Simulation summary

Calculations on Li substituting for Ti (7-fold site) in Ti5Te4 (I4/m) (1 in 15) with optPBE-vdW yield a substitution energy of -0.02 eV.
With PBEsol, we obtain for P substituting for S in Be2SSe (P-4m2) (1 in 16) a substitution energy of 2.97 eV.
With LDA, we obtain for antimony substituting for tin (Sb(Sn)) in ZnIn₂SnO₆ (R3, rhombohedral) (on 1 of 7 sublattice sites) (remark: doubtful: it includes the strain energy of another functional's geometry) a substitution energy of 1.59 eV.
With PBEsol, we obtain for cadmium substituting for calcium (Cd(Ca)) in Ca₂CuO₃ (Immm, orthorhombic) (on 1 of 10 sublattice sites) a substitution energy of 4.29 eV.